crystal & symmetry & case & theory & shortest Sc···Sc pair distance d$_{min}$ [Å] \\
\hline
ScTi$_{7}$Ni$_{4}$ & Cm & close dopant pair & r2SCAN meta-GGA & 2.997 \\